| Compound | Symmetry | System | Theory | Remark | ∫(ρ↑ − ρ↓) dV over the atom's Voronoi cell [electrons] |
|---|---|---|---|---|---|
| diamond cubic elemental silicon | Fd-3m, No. 227 | W interstitial defect (W(i)), charge +1, spin 1/2, about C3v symmetry, nucleus: Si with 4 Si at 2.36 to 2.47 Å and 1 W at 2.73 Å, 2.73 Å from the atom with the most spin, mean of 3 alike | r2SCAN on HSE06 geometries | sensitive to the k-mesh | 0.065 |